hydroxylated α-cristobalite SiO2(101) (single silanols, 4.9 OH/nm²), band of the rock of CH3 bonded to In (mixed with the motion of the slab's own bonds; 4 modes per cell) at the reacting site after the step O-H* + InMe3 → O-InMe2* + CH4, 1.6 nm² cell
functional: r2SCAN+rVV10
remark: such values missed their lab check in r2SCAN+rVV10; the product may have lower forms; less sure, as it couples to atoms that were held
harmonic wave number of the lowest-energy mode in the band: 670 1/cm
ν̃_harm of the band's highest-wavenumber component: 746 1/cm
harmonic infrared absorption frequency for surface-normal polarisation: 731 1/cm
harmonic vibrational wavenumber for polarisation in the surface plane: 704 1/cm